With LDA, we obtain for CuGaSn2O6 (copper gallium tin oxide) (space group Pmm2) (at the lattice parameters of CuInSn2O6) an electronic density of states near the Fermi level (within about 0.2 eV) of 0.260 states/eV per atom, an electron spin polarization in an energy window around EF of -72.27 % and a largest atomic spin magnetic moment of 0.225 μ_B.